Calculated properties

GaInPSb (R3m), +1.6% uniaxial strain along [0001]
functional: LAK
calculated Eg^dir: 0.306 eV

Cu₂Se (Pn3̄m)
functional: HSE06 hybrid DFT
calculated Eg^dir: 2.522 eV
lab value: Cu2Se (fluorite, Fm-3m): band gap = 1.2 eV (300 K, direct, uncertain)